Calculated properties

formula, theory, shortest distance across [Å], interface dipole [eV]
tetragonal In(110) on top of rhombohedral AlF3(10-14), r2SCAN+rVV10, 3.12, -0.46
Pm-3m RuAl(100) on P3121 Te(10-10), r2SCAN+rVV10, 2.57, -0.34
cubic Cu3Au(110) on top of rhombohedral RbHoSe2(10-14), r2SCAN+rVV10, 2.41, 1.52
rhombohedral Bi(0001) on top of tetragonal LaOF(101), r2SCAN+rVV10, 2.61, 0.79
orthorhombic PtSi(100) on top of rhombohedral Ca2Pt3O8(0001), r2SCAN+rVV10, 1.62, 1.24
cubic TaN(100) on top of monoclinic Ga2S3(010), r2SCAN+rVV10, 2.53, -2.08
cubic LuIr2(110) on top of monoclinic Lu2WO6(001), r2SCAN+rVV10, 2.11, 0.53
cubic PtSn2(111) on top of rhombohedral InSe(0001), r2SCAN+rVV10, 3.11, -0.13